Calculated properties

NbVTa2C2 (P3m1); MACE-MPA-0 (machine-learned potential) (remark: without LO-TO splitting); ω_max(Γ) 586 1/cm